Relaxed structures from a DFT study of the etch step (*O)Si(OH)3 + H2O(g) → *OH + Si(OH)4(g) (H2O breaking the last Si-O back bond, with a neighbouring group of the surface as the proton's relay; once the site has reacted with 2 H2O) on amorphous SiO2 with 1.4 free OH per nm²

They can include metastable forms, forms that only their symmetry keeps from distorting, and reference structures, such as a clean host or a free molecule. Many lattices were held, and may come from another functional. Learned potentials proposed many of the starting structures, and made any amorphous part.

A slab (14 H, 61 O and 29 Si atoms), relaxed in r2SCAN+rVV10 with the first 34 atoms held:
104
Lattice="12.0481 0 0 -0.1842 12.0409 0 0 0 25" pbc="T T F"
H 6.495 8.504 6
H 1.397 2.37 6.221
H 5.891 4.253 6.189
H 11.44 11.547 6.235
O 0.269 11.591 6.618
O 0.771 2.226 6.933
O 8.161 3.645 7.092
H 10.633 4.226 7.212
Si 6.606 3.958 7.436
Si 6.571 8.685 7.449
Si 0.771 0.764 7.654
O 7.192 10.182 7.744
H 2.94 4.14 7.884
Si 9.444 3.98 8.027
O 5.941 2.668 8.148
O 7.549 7.546 8.092
O 5.076 8.57 8.086
O 2.237 0.405 8.21
O 6.488 5.182 8.481
O 9.145 0.083 8.704
O 11.695 0.874 8.784
O 9.067 5.368 8.81
O 3.884 10.753 8.875
O 9.703 2.679 8.951
Si 7.654 6.183 8.968
Si 7.948 10.878 9.001
Si 3.326 0.06 9.347
Si 10.2 1.178 9.301
Si 4.285 9.267 9.312
O 8.806 9.659 9.647
O 2.968 8.441 9.835
O 6.863 11.426 10.101
O 5.329 9.28 10.562
O 2.308 11.819 10.685
Si 2.934 4.278 9.363
O 2.942 5.876 9.507
O 4.48 1.152 9.651
Si 5.339 2.521 9.658
O 4.318 3.717 9.993
O 1.718 3.607 10.24
O 7.33 6.473 10.506
Si 2.839 7.032 10.603
O 6.521 2.636 10.781
O 10.35 1.041 10.882
Si 9.213 9.505 11.237
O 1.414 6.823 11.361
O 4.147 7.037 11.58
O 9.069 3.179 11.689
O 9.048 7.977 11.727
O 10.663 10.063 11.673
Si 7.088 11.541 11.681
Si 1.305 3.288 11.794
O 11.74 3.085 11.904
Si 7.722 7.067 11.949
Si 5.029 8.375 11.914
Si 10.376 2.222 11.989
Si 7.607 2.514 11.977
O 7.957 0.916 12.085
O 8.125 10.375 12.052
Si 2.066 0.265 12.188
O 2.057 1.91 12.263
O 6.458 7.92 12.507
O 0.371 11.824 12.545
O 5.8 11.537 12.649
O 1.678 4.605 12.718
Si 1.231 6.185 12.853
O 4.14 9.265 12.907
O 7.958 5.896 13.027
Si 11.413 10.636 13.008
H 8.752 5.334 13.096
O 2.911 11.631 13.26
O 10.218 1.427 13.37
O 7.145 2.978 13.447
O 11.806 6.249 13.555
O 0.302 9.425 13.555
O 2.076 7.27 13.749
Si 3.633 10.352 13.983
O 10.279 11.151 14.115
Si 9.31 0.32 14.211
Si 6.12 11.712 14.27
O 7.743 11.36 14.373
O 9.548 4.243 14.477
Si 1.362 8.574 14.463
H 7.45 5.973 14.737
H 10.375 3.873 14.805
O 6.133 1.141 14.899
Si 7.297 2.297 14.944
O 2.538 9.587 14.926
O 4.921 10.803 14.886
H 8.015 9.486 14.985
Si 11.425 6.733 15.082
O 9.943 7.352 15.051
O 8.701 1.474 15.233
H 9.201 4.749 15.227
O 7.647 8.655 15.319
O 0.43 7.882 15.603
O 7.69 6.062 15.685
Si 8.552 7.449 15.884
O 6.975 3.33 16.117
H 7.178 4.277 16.064
O 11.547 5.438 16.063
H 11.831 5.606 16.965
O 8.978 7.556 17.448
H 8.287 7.713 18.095

A slab (14 H, 61 O and 29 Si atoms), relaxed in r2SCAN+rVV10 with the first 34 atoms held:
104
Lattice="12.0481 0 0 -0.1842 12.0409 0 0 0 25" pbc="T T F"
H 6.495 8.504 6
H 1.397 2.37 6.221
H 5.891 4.253 6.189
H 11.44 11.547 6.235
O 0.269 11.591 6.618
O 0.771 2.226 6.933
O 8.161 3.645 7.092
H 10.633 4.226 7.212
Si 6.606 3.958 7.436
Si 6.571 8.685 7.449
Si 0.771 0.764 7.654
O 7.192 10.182 7.744
H 2.94 4.14 7.884
Si 9.444 3.98 8.027
O 5.941 2.668 8.148
O 7.549 7.546 8.092
O 5.076 8.57 8.086
O 2.237 0.405 8.21
O 6.488 5.182 8.481
O 9.145 0.083 8.704
O 11.695 0.874 8.784
O 9.067 5.368 8.81
O 3.884 10.753 8.875
O 9.703 2.679 8.951
Si 7.654 6.183 8.968
Si 7.948 10.878 9.001
Si 3.326 0.06 9.347
Si 10.2 1.178 9.301
Si 4.285 9.267 9.312
O 8.806 9.659 9.647
O 2.968 8.441 9.835
O 6.863 11.426 10.101
O 5.329 9.28 10.562
O 2.308 11.819 10.685
Si 2.934 4.277 9.363
O 2.942 5.875 9.507
O 4.48 1.152 9.652
Si 5.34 2.521 9.658
O 4.317 3.717 9.994
O 1.718 3.606 10.241
O 7.329 6.474 10.506
Si 2.84 7.032 10.602
O 6.52 2.637 10.783
O 10.351 1.039 10.882
Si 9.213 9.505 11.236
O 1.414 6.823 11.36
O 4.147 7.037 11.58
O 9.068 3.177 11.689
O 9.05 7.978 11.727
O 10.663 10.066 11.671
Si 7.088 11.54 11.681
Si 1.304 3.287 11.795
O 11.739 3.083 11.906
Si 7.723 7.067 11.948
Si 5.03 8.375 11.913
Si 10.375 2.22 11.99
Si 7.607 2.513 11.978
O 7.954 0.915 12.084
O 8.125 10.375 12.052
Si 2.066 0.266 12.188
O 2.058 1.91 12.266
O 6.458 7.92 12.506
O 0.371 11.825 12.547
O 5.799 11.533 12.65
O 1.676 4.606 12.717
Si 1.228 6.185 12.851
O 4.139 9.264 12.907
O 7.961 5.895 13.026
Si 11.412 10.637 13.006
H 8.76 5.343 13.102
O 2.911 11.631 13.261
O 10.216 1.424 13.37
O 7.146 2.974 13.45
O 11.802 6.252 13.55
O 0.3 9.425 13.553
O 2.072 7.27 13.748
Si 3.632 10.35 13.983
O 10.28 11.149 14.116
Si 9.31 0.317 14.212
Si 6.12 11.707 14.27
O 7.743 11.357 14.374
O 9.557 4.249 14.476
Si 1.359 8.574 14.461
H 7.444 5.967 14.731
H 10.386 3.887 14.81
O 6.134 1.135 14.901
Si 7.297 2.292 14.947
O 2.534 9.587 14.925
O 4.919 10.8 14.886
H 8.015 9.476 14.986
Si 11.424 6.728 15.08
O 9.938 7.336 15.056
O 8.701 1.469 15.235
H 9.194 4.74 15.228
O 7.645 8.647 15.321
O 0.425 7.882 15.6
O 7.678 6.054 15.682
Si 8.546 7.437 15.886
O 6.978 3.325 16.12
H 7.171 4.274 16.063
O 11.56 5.432 16.058
H 11.88 5.598 16.949
O 8.969 7.539 17.451
H 8.281 7.718 18.096

A slab (14 H, 61 O and 29 Si atoms), relaxed in r2SCAN+rVV10 with the first 34 atoms held:
104
Lattice="12.0481 0 0 -0.1842 12.0409 0 0 0 25" pbc="T T F"
H 6.495 8.504 6
H 1.397 2.37 6.221
H 5.891 4.253 6.189
H 11.44 11.547 6.235
O 0.269 11.591 6.618
O 0.771 2.226 6.933
O 8.161 3.645 7.092
H 10.633 4.226 7.212
Si 6.606 3.958 7.436
Si 6.571 8.685 7.449
Si 0.771 0.764 7.654
O 7.192 10.182 7.744
H 2.94 4.14 7.884
Si 9.444 3.98 8.027
O 5.941 2.668 8.148
O 7.549 7.546 8.092
O 5.076 8.57 8.086
O 2.237 0.405 8.21
O 6.488 5.182 8.481
O 9.145 0.083 8.704
O 11.695 0.874 8.784
O 9.067 5.368 8.81
O 3.884 10.753 8.875
O 9.703 2.679 8.951
Si 7.654 6.183 8.968
Si 7.948 10.878 9.001
Si 3.326 0.06 9.347
Si 10.2 1.178 9.301
Si 4.285 9.267 9.312
O 8.806 9.659 9.647
O 2.968 8.441 9.835
O 6.863 11.426 10.101
O 5.329 9.28 10.562
O 2.308 11.819 10.685
Si 2.924 4.279 9.363
O 2.944 5.877 9.497
O 4.483 1.153 9.654
Si 5.336 2.528 9.662
O 4.308 3.719 9.99
O 1.712 3.615 10.251
O 7.294 6.429 10.509
Si 2.845 7.029 10.599
O 6.499 2.681 10.81
O 10.331 1.052 10.883
Si 9.218 9.504 11.235
O 1.426 6.828 11.355
O 4.166 7.027 11.563
O 9.047 7.949 11.611
O 9.056 3.216 11.724
O 10.656 10.072 11.687
Si 7.089 11.526 11.682
Si 1.294 3.287 11.804
O 11.728 3.072 11.903
Si 7.737 7.07 11.913
Si 5.044 8.361 11.905
O 7.94 0.92 12.021
Si 10.364 2.22 11.998
Si 7.596 2.501 11.99
O 8.108 10.345 12.046
Si 2.057 0.261 12.19
O 2.062 1.912 12.269
O 6.472 7.886 12.526
O 0.351 11.855 12.528
H 8.609 5.113 12.616
O 5.797 11.521 12.647
O 1.619 4.612 12.731
Si 1.174 6.198 12.842
O 4.168 9.218 12.94
O 8.061 5.842 12.953
Si 11.422 10.639 13.016
O 2.896 11.591 13.259
O 10.153 1.453 13.38
O 11.716 6.315 13.436
O 7.217 2.951 13.5
O 0.403 9.471 13.483
O 2.047 7.235 13.767
Si 3.628 10.323 13.994
O 10.34 11.193 14.148
Si 9.336 0.308 14.262
O 9.849 8.071 14.333
O 7.765 11.403 14.316
Si 6.142 11.67 14.266
H 7.945 5.893 14.472
Si 1.346 8.559 14.457
Si 11.048 7.159 14.718
O 6.126 1.094 14.917
O 2.554 9.534 14.946
O 4.935 10.761 14.882
Si 7.297 2.226 14.992
H 5.229 7.571 15.004
H 8.77 8.465 15.009
O 8.724 1.459 15.306
O 7.963 5.935 15.497
O 0.278 7.896 15.49
O 7.83 8.634 15.552
H 8.973 5.898 15.727
O 5.603 7.052 15.721
O 10.466 5.992 15.776
H 7.155 4.218 16.018
O 6.973 3.281 16.148
H 11.053 5.323 16.138
Si 7.129 7.358 16.148
O 7.278 7.077 17.734
H 7.844 7.68 18.22

A slab (14 H, 61 O and 29 Si atoms), relaxed in r2SCAN+rVV10 with the first 34 atoms held:
104
Lattice="12.0481 0 0 -0.1842 12.0409 0 0 0 25" pbc="T T F"
H 6.495 8.504 6
H 1.397 2.37 6.221
H 5.891 4.253 6.189
H 11.44 11.547 6.235
O 0.269 11.591 6.618
O 0.771 2.226 6.933
O 8.161 3.645 7.092
H 10.633 4.226 7.212
Si 6.606 3.958 7.436
Si 6.571 8.685 7.449
Si 0.771 0.764 7.654
O 7.192 10.182 7.744
H 2.94 4.14 7.884
Si 9.444 3.98 8.027
O 5.941 2.668 8.148
O 7.549 7.546 8.092
O 5.076 8.57 8.086
O 2.237 0.405 8.21
O 6.488 5.182 8.481
O 9.145 0.083 8.704
O 11.695 0.874 8.784
O 9.067 5.368 8.81
O 3.884 10.753 8.875
O 9.703 2.679 8.951
Si 7.654 6.183 8.968
Si 7.948 10.878 9.001
Si 3.326 0.06 9.347
Si 10.2 1.178 9.301
Si 4.285 9.267 9.312
O 8.806 9.659 9.647
O 2.968 8.441 9.835
O 6.863 11.426 10.101
O 5.329 9.28 10.562
O 2.308 11.819 10.685
Si 2.916 4.278 9.362
O 2.946 5.876 9.49
O 4.484 1.151 9.651
Si 5.33 2.528 9.659
O 4.298 3.714 9.991
O 1.698 3.619 10.248
O 7.308 6.447 10.506
Si 2.851 7.027 10.594
O 6.49 2.679 10.809
O 10.305 1.049 10.887
Si 9.228 9.511 11.233
O 1.428 6.83 11.341
O 4.173 7.018 11.557
O 9.053 7.967 11.644
O 9.032 3.209 11.736
O 10.669 10.075 11.675
Si 7.085 11.521 11.679
Si 1.276 3.288 11.801
O 11.71 3.063 11.899
Si 7.749 7.069 11.922
Si 5.046 8.357 11.907
Si 10.344 2.215 12.005
Si 7.566 2.507 12.007
O 8.138 10.375 12.047
O 7.898 0.923 12.069
Si 2.055 0.264 12.189
O 2.052 1.916 12.263
H 8.603 5.073 12.463
O 6.474 7.879 12.522
O 0.349 11.861 12.535
O 5.791 11.456 12.633
O 1.598 4.615 12.725
Si 1.161 6.206 12.825
O 8.118 5.799 12.895
O 4.135 9.216 12.91
Si 11.413 10.649 13.014
O 2.892 11.592 13.259
O 10.13 1.448 13.388
O 11.702 6.363 13.394
O 7.166 2.981 13.506
O 0.373 9.469 13.495
O 2.04 7.234 13.759
Si 3.618 10.31 13.981
O 10.312 11.19 14.134
Si 6.122 11.632 14.249
Si 9.298 0.3 14.257
H 8.283 5.627 14.406
Si 1.339 8.561 14.448
O 7.744 11.362 14.35
O 9.798 7.936 14.485
O 6.075 1.074 14.831
Si 11.085 7.113 14.755
O 2.541 9.535 14.94
O 4.92 10.733 14.878
Si 7.232 2.215 14.979
H 8.539 8.161 15.094
O 8.66 1.458 15.286
O 8.354 5.524 15.418
H 5.287 6.482 15.434
O 0.298 7.899 15.506
O 7.573 8.096 15.542
H 9.373 5.559 15.676
O 10.78 5.799 15.776
H 6.361 3.996 16.052
O 5.878 6.049 16.055
O 6.904 3.208 16.187
Si 7.374 6.681 16.221
H 11.188 5.816 16.647
O 7.905 6.457 17.734
H 7.821 7.188 18.349

A slab (14 H, 61 O and 29 Si atoms), relaxed in r2SCAN+rVV10 with the first 34 atoms held:
104
Lattice="12.0481 0 0 -0.1842 12.0409 0 0 0 25" pbc="T T F"
H 6.495 8.504 6
H 1.397 2.37 6.221
H 5.891 4.253 6.189
H 11.44 11.547 6.235
O 0.269 11.591 6.618
O 0.771 2.226 6.933
O 8.161 3.645 7.092
H 10.633 4.226 7.212
Si 6.606 3.958 7.436
Si 6.571 8.685 7.449
Si 0.771 0.764 7.654
O 7.192 10.182 7.744
H 2.94 4.14 7.884
Si 9.444 3.98 8.027
O 5.941 2.668 8.148
O 7.549 7.546 8.092
O 5.076 8.57 8.086
O 2.237 0.405 8.21
O 6.488 5.182 8.481
O 9.145 0.083 8.704
O 11.695 0.874 8.784
O 9.067 5.368 8.81
O 3.884 10.753 8.875
O 9.703 2.679 8.951
Si 7.654 6.183 8.968
Si 7.948 10.878 9.001
Si 3.326 0.06 9.347
Si 10.2 1.178 9.301
Si 4.285 9.267 9.312
O 8.806 9.659 9.647
O 2.968 8.441 9.835
O 6.863 11.426 10.101
O 5.329 9.28 10.562
O 2.308 11.819 10.685
Si 2.925 4.279 9.363
O 2.951 5.877 9.501
O 4.484 1.151 9.653
Si 5.336 2.526 9.66
O 4.307 3.715 9.993
O 1.708 3.616 10.245
O 7.308 6.444 10.509
Si 2.845 7.03 10.601
O 6.507 2.671 10.799
O 10.331 1.048 10.883
Si 9.216 9.508 11.237
O 1.419 6.826 11.346
O 4.159 7.03 11.574
O 9.06 3.206 11.724
O 9.041 7.967 11.666
O 10.66 10.066 11.684
Si 7.087 11.535 11.678
Si 1.291 3.29 11.8
O 11.728 3.072 11.902
Si 7.724 7.07 11.929
Si 5.034 8.37 11.913
O 7.934 0.923 12.048
Si 10.365 2.216 12.001
Si 7.595 2.51 11.987
O 8.12 10.369 12.05
Si 2.058 0.266 12.189
O 2.056 1.914 12.262
O 6.468 7.917 12.521
O 0.361 11.837 12.54
O 5.789 11.525 12.636
O 1.637 4.613 12.723
H 8.628 5.177 12.764
Si 1.183 6.197 12.836
O 4.128 9.263 12.888
O 8.019 5.889 13.008
Si 11.416 10.634 13.019
O 2.902 11.625 13.271
O 10.164 1.433 13.376
O 7.189 2.968 13.483
O 11.735 6.314 13.453
O 0.351 9.442 13.52
O 2.061 7.24 13.749
Si 3.611 10.329 13.976
O 10.309 11.172 14.136
Si 9.318 0.302 14.248
Si 6.125 11.698 14.249
O 7.738 11.376 14.35
O 9.932 7.977 14.526
Si 1.345 8.546 14.46
H 7.733 6.276 14.677
O 6.107 1.123 14.883
Si 11.15 6.97 14.864
O 2.534 9.555 14.932
O 4.937 10.754 14.873
Si 7.298 2.254 14.978
H 9.092 7.794 14.98
O 8.702 1.455 15.278
O 0.341 7.845 15.527
H 4.58 5.52 15.576
O 7.713 6.709 15.558
O 5.261 7.963 15.609
H 5.44 8.909 15.66
O 10.728 5.754 15.838
O 5.42 5.446 16.039
O 7.094 3.324 16.137
H 6.394 4.004 16.072
H 9.836 5.757 16.201
Si 6.247 6.853 16.258
O 6.627 7.116 17.81
H 5.91 7.24 18.435

A slab (14 H, 61 O and 29 Si atoms), relaxed in r2SCAN+rVV10 with the first 34 atoms held:
104
Lattice="12.0481 0 0 -0.1842 12.0409 0 0 0 25" pbc="T T F"
H 6.495 8.504 6
H 1.397 2.37 6.221
H 5.891 4.253 6.189
H 11.44 11.547 6.235
O 0.269 11.591 6.618
O 0.771 2.226 6.933
O 8.161 3.645 7.092
H 10.633 4.226 7.212
Si 6.606 3.958 7.436
Si 6.571 8.685 7.449
Si 0.771 0.764 7.654
O 7.192 10.182 7.744
H 2.94 4.14 7.884
Si 9.444 3.98 8.027
O 5.941 2.668 8.148
O 7.549 7.546 8.092
O 5.076 8.57 8.086
O 2.237 0.405 8.21
O 6.488 5.182 8.481
O 9.145 0.083 8.704
O 11.695 0.874 8.784
O 9.067 5.368 8.81
O 3.884 10.753 8.875
O 9.703 2.679 8.951
Si 7.654 6.183 8.968
Si 7.948 10.878 9.001
Si 3.326 0.06 9.347
Si 10.2 1.178 9.301
Si 4.285 9.267 9.312
O 8.806 9.659 9.647
O 2.968 8.441 9.835
O 6.863 11.426 10.101
O 5.329 9.28 10.562
O 2.308 11.819 10.685
Si 2.934 4.278 9.362
O 2.942 5.875 9.506
O 4.484 1.152 9.655
Si 5.34 2.524 9.66
O 4.32 3.72 9.994
O 1.721 3.593 10.233
O 7.313 6.491 10.494
Si 2.835 7.031 10.605
O 6.525 2.653 10.79
O 10.336 1.047 10.884
Si 9.216 9.514 11.235
O 1.411 6.813 11.358
O 4.149 7.034 11.574
O 9.08 3.201 11.728
O 9.043 7.986 11.72
O 10.666 10.073 11.661
Si 7.086 11.542 11.681
Si 1.321 3.281 11.795
O 11.752 3.074 11.905
Si 7.717 7.08 11.932
Si 5.027 8.371 11.917
Si 10.39 2.218 11.999
Si 7.61 2.517 11.984
O 7.949 0.924 12.082
O 8.131 10.387 12.054
Si 2.066 0.261 12.191
O 2.072 1.905 12.264
O 6.457 7.91 12.518
O 0.361 11.84 12.538
O 5.798 11.534 12.647
O 1.702 4.597 12.703
H 8.719 5.225 12.69
O 8.018 5.844 12.935
Si 1.224 6.169 12.854
O 4.139 9.261 12.908
Si 11.418 10.637 13
O 2.9 11.614 13.263
O 10.197 1.435 13.381
O 7.189 2.994 13.471
O 11.8 6.199 13.545
O 0.309 9.433 13.533
O 2.063 7.264 13.739
Si 3.612 10.331 13.994
O 10.276 11.151 14.105
Si 9.303 0.305 14.209
Si 6.106 11.694 14.27
O 7.732 11.371 14.38
Si 1.333 8.553 14.462
H 7.589 5.785 14.615
O 6.112 1.134 14.888
O 2.515 9.566 14.926
O 4.907 10.793 14.884
Si 7.265 2.281 14.959
O 9.895 7.239 14.995
Si 11.399 6.663 15.094
O 8.697 1.479 15.241
H 8.053 9.344 15.193
O 7.632 8.515 15.449
O 7.666 5.895 15.585
O 0.372 7.866 15.564
Si 8.536 7.253 15.901
H 7.175 4.304 15.994
O 7.03 3.338 16.126
H 9.79 2.742 16.21
O 11.571 5.498 16.17
H 10.963 4.73 16.303
O 9.989 3.495 16.788
H 9.124 3.724 17.149
O 8.87 7.291 17.485
H 9.66 6.841 17.794

A slab (14 H, 61 O and 29 Si atoms), relaxed in r2SCAN+rVV10 with the first 34 atoms held:
104
Lattice="12.0481 0 0 -0.1842 12.0409 0 0 0 25" pbc="T T F"
H 6.495 8.504 6
H 1.397 2.37 6.221
H 5.891 4.253 6.189
H 11.44 11.547 6.235
O 0.269 11.591 6.618
O 0.771 2.226 6.933
O 8.161 3.645 7.092
H 10.633 4.226 7.212
Si 6.606 3.958 7.436
Si 6.571 8.685 7.449
Si 0.771 0.764 7.654
O 7.192 10.182 7.744
H 2.94 4.14 7.884
Si 9.444 3.98 8.027
O 5.941 2.668 8.148
O 7.549 7.546 8.092
O 5.076 8.57 8.086
O 2.237 0.405 8.21
O 6.488 5.182 8.481
O 9.145 0.083 8.704
O 11.695 0.874 8.784
O 9.067 5.368 8.81
O 3.884 10.753 8.875
O 9.703 2.679 8.951
Si 7.654 6.183 8.968
Si 7.948 10.878 9.001
Si 3.326 0.06 9.347
Si 10.2 1.178 9.301
Si 4.285 9.267 9.312
O 8.806 9.659 9.647
O 2.968 8.441 9.835
O 6.863 11.426 10.101
O 5.329 9.28 10.562
O 2.308 11.819 10.685
Si 2.936 4.277 9.363
O 2.946 5.874 9.499
O 4.482 1.151 9.651
Si 5.339 2.52 9.657
O 4.323 3.719 9.995
O 1.723 3.6 10.238
O 7.323 6.483 10.501
Si 2.839 7.029 10.599
O 6.527 2.624 10.78
O 10.324 1.044 10.886
Si 9.225 9.511 11.23
O 1.413 6.821 11.347
O 4.156 7.025 11.565
O 10.677 10.068 11.648
O 9.061 3.182 11.728
O 9.048 7.987 11.726
Si 7.084 11.529 11.681
Si 1.307 3.288 11.795
O 11.741 3.073 11.888
Si 7.722 7.078 11.939
Si 5.023 8.367 11.911
Si 10.379 2.219 12.001
Si 7.595 2.51 11.989
O 7.937 0.91 12.124
O 8.144 10.386 12.051
Si 2.064 0.266 12.19
O 2.062 1.911 12.266
O 6.456 7.914 12.516
O 0.363 11.838 12.541
O 5.791 11.486 12.636
O 1.666 4.61 12.707
Si 1.209 6.19 12.843
H 8.809 5.334 12.908
O 4.115 9.247 12.894
O 8.011 5.877 12.985
Si 11.411 10.639 12.994
O 2.904 11.618 13.259
O 10.211 1.425 13.382
O 7.113 2.99 13.453
O 11.78 6.279 13.519
O 0.294 9.435 13.544
O 2.058 7.272 13.737
Si 3.605 10.324 13.981
O 10.248 11.141 14.082
Si 9.271 0.3 14.176
Si 6.096 11.653 14.26
O 7.719 11.34 14.384
Si 1.333 8.563 14.462
H 7.536 5.823 14.653
O 6.061 1.093 14.854
Si 7.187 2.26 14.932
O 9.825 4.029 14.86
O 2.51 9.576 14.925
O 4.907 10.745 14.878
H 9.679 3.081 15.02
H 8.131 9.256 15.025
Si 11.461 6.661 15.11
O 9.936 7.189 15.135
O 8.64 1.487 15.179
H 9.117 4.486 15.345
O 7.715 8.536 15.513
O 7.686 5.864 15.623
O 0.395 7.886 15.592
H 11.226 4.649 15.835
Si 8.543 7.225 15.976
O 6.898 3.275 16.118
H 7.051 4.237 16.07
O 11.771 5.42 16.082
O 8.756 7.097 17.572
H 9.129 7.832 18.061

A slab (14 H, 61 O and 29 Si atoms), relaxed in r2SCAN+rVV10 with the first 34 atoms held:
104
Lattice="12.0481 0 0 -0.1842 12.0409 0 0 0 25" pbc="T T F"
H 6.495 8.504 6
H 1.397 2.37 6.221
H 5.891 4.253 6.189
H 11.44 11.547 6.235
O 0.269 11.591 6.618
O 0.771 2.226 6.933
O 8.161 3.645 7.092
H 10.633 4.226 7.212
Si 6.606 3.958 7.436
Si 6.571 8.685 7.449
Si 0.771 0.764 7.654
O 7.192 10.182 7.744
H 2.94 4.14 7.884
Si 9.444 3.98 8.027
O 5.941 2.668 8.148
O 7.549 7.546 8.092
O 5.076 8.57 8.086
O 2.237 0.405 8.21
O 6.488 5.182 8.481
O 9.145 0.083 8.704
O 11.695 0.874 8.784
O 9.067 5.368 8.81
O 3.884 10.753 8.875
O 9.703 2.679 8.951
Si 7.654 6.183 8.968
Si 7.948 10.878 9.001
Si 3.326 0.06 9.347
Si 10.2 1.178 9.301
Si 4.285 9.267 9.312
O 8.806 9.659 9.647
O 2.968 8.441 9.835
O 6.863 11.426 10.101
O 5.329 9.28 10.562
O 2.308 11.819 10.685
Si 2.93 4.275 9.362
O 2.95 5.872 9.503
O 4.487 1.151 9.656
Si 5.34 2.525 9.662
O 4.316 3.717 9.994
O 1.717 3.592 10.233
O 7.305 6.493 10.491
Si 2.84 7.029 10.6
O 6.519 2.672 10.797
O 10.332 1.042 10.882
Si 9.213 9.52 11.237
O 1.409 6.818 11.338
O 4.154 7.035 11.572
O 9.08 3.203 11.729
O 9.042 7.99 11.72
O 10.658 10.076 11.679
Si 7.08 11.547 11.682
Si 1.31 3.278 11.794
O 11.744 3.062 11.901
Si 7.72 7.078 11.923
Si 5.03 8.37 11.918
Si 10.382 2.208 12
Si 7.608 2.519 11.987
O 7.941 0.93 12.059
O 8.118 10.382 12.053
Si 2.062 0.257 12.192
O 2.064 1.902 12.265
O 6.463 7.904 12.527
O 0.361 11.828 12.547
O 1.673 4.603 12.696
H 8.723 5.207 12.667
O 5.795 11.548 12.654
Si 1.2 6.177 12.829
O 8.037 5.84 12.921
O 4.153 9.257 12.921
Si 11.415 10.632 13.02
O 2.893 11.603 13.266
O 10.186 1.409 13.37
O 7.206 2.986 13.483
O 11.762 6.256 13.483
O 0.294 9.423 13.562
O 2.052 7.25 13.728
Si 3.607 10.324 14.001
O 10.283 11.14 14.137
Si 9.316 0.301 14.241
Si 6.108 11.709 14.278
O 7.734 11.369 14.37
H 7.579 5.844 14.546
Si 1.321 8.526 14.47
O 6.136 1.145 14.915
O 2.511 9.543 14.927
O 4.901 10.806 14.888
Si 7.317 2.275 14.974
Si 11.381 6.608 15.067
O 9.877 7.209 15.082
H 8.135 9.343 15.101
O 8.721 1.462 15.268
O 7.55 5.988 15.517
O 0.363 7.804 15.562
O 7.777 8.682 15.704
H 7.146 4.327 15.942
O 11.57 5.29 15.94
Si 8.496 7.252 15.939
O 7.136 3.363 16.132
H 10.86 4.879 16.499
H 8.946 3.766 17.142
O 9.663 4.31 17.499
O 8.737 7.004 17.535
H 9.233 5.121 17.812
H 8.832 7.777 18.096

A slab (10 H, 57 O and 28 Si atoms), relaxed in r2SCAN+rVV10 with the first 34 atoms held:
95
Lattice="12.0481 0 0 -0.1842 12.0409 0 0 0 25" pbc="T T F"
H 6.495 8.504 6
H 1.397 2.37 6.221
H 5.891 4.253 6.189
H 11.44 11.547 6.235
O 0.269 11.591 6.618
O 0.771 2.226 6.933
O 8.161 3.645 7.092
H 10.633 4.226 7.212
Si 6.606 3.958 7.436
Si 6.571 8.685 7.449
Si 0.771 0.764 7.654
O 7.192 10.182 7.744
H 2.94 4.14 7.884
Si 9.444 3.98 8.027
O 5.941 2.668 8.148
O 7.549 7.546 8.092
O 5.076 8.57 8.086
O 2.237 0.405 8.21
O 6.488 5.182 8.481
O 9.145 0.083 8.704
O 11.695 0.874 8.784
O 9.067 5.368 8.81
O 3.884 10.753 8.875
O 9.703 2.679 8.951
Si 7.654 6.183 8.968
Si 7.948 10.878 9.001
Si 3.326 0.06 9.347
Si 10.2 1.178 9.301
Si 4.285 9.267 9.312
O 8.806 9.659 9.647
O 2.968 8.441 9.835
O 6.863 11.426 10.101
O 5.329 9.28 10.562
O 2.308 11.819 10.685
Si 2.932 4.278 9.357
O 2.959 5.876 9.495
O 4.483 1.152 9.654
Si 5.334 2.525 9.653
O 4.313 3.718 9.994
O 1.717 3.599 10.224
O 7.339 6.444 10.526
Si 2.844 7.028 10.593
O 6.52 2.674 10.771
O 10.343 1.03 10.882
Si 9.21 9.524 11.241
O 1.415 6.812 11.331
O 9.091 3.185 11.65
O 4.148 7.037 11.577
O 9.042 7.999 11.733
O 10.657 10.086 11.671
Si 7.077 11.549 11.679
Si 1.32 3.28 11.784
Si 7.629 2.536 11.937
O 11.759 3.063 11.893
Si 5.026 8.377 11.915
Si 10.387 2.221 11.979
Si 7.735 7.073 11.958
O 7.914 0.942 12.078
O 8.126 10.4 12.054
Si 2.057 0.264 12.186
O 2.08 1.909 12.258
O 6.455 7.916 12.507
O 0.353 11.853 12.539
O 5.771 11.529 12.62
O 1.709 4.599 12.692
Si 1.219 6.17 12.819
O 4.146 9.257 12.925
Si 11.397 10.662 13.01
O 8.186 5.979 13.064
H 7.648 5.21 13.294
O 2.882 11.61 13.264
O 10.169 1.457 13.366
O 7.216 3.08 13.417
O 11.791 6.199 13.483
O 0.289 9.455 13.549
O 2.043 7.264 13.726
Si 3.603 10.336 13.994
O 10.269 11.19 14.114
Si 9.289 0.337 14.216
Si 6.089 11.739 14.233
H 9.249 6.701 14.384
O 7.706 11.429 14.355
Si 1.307 8.552 14.45
O 6.087 1.21 14.785
Si 7.282 2.318 14.892
O 2.507 9.552 14.925
O 4.895 10.838 14.878
Si 11.374 6.626 15.034
O 9.847 7.11 15.035
O 8.678 1.525 15.233
O 0.337 7.834 15.54
O 6.983 3.448 15.995
O 11.558 5.358 16.032
H 0.365 5.24 16.449
H 7.635 3.593 16.684
